Simulation summary

ordered Sn0.25Ge0.5Si0.25Se0.25S1.75 (P1)
functional: HSE06
Debye temperature from elastic constants: 233.3 K

BaSr2Pd2 (Cmc21)
functional: PBEsol
Debye temperature from elastic constants: 152.1 K